formula  space group  functional  density [g/cm³]  energy above competing phases [meV/atom]  cohesive energy [eV/atom]  states at Fermi level [per eV per atom]
ZrTi$_{2}$Ge  Cmcm, No. 63  r2SCAN  5.97  4  5.35  0.69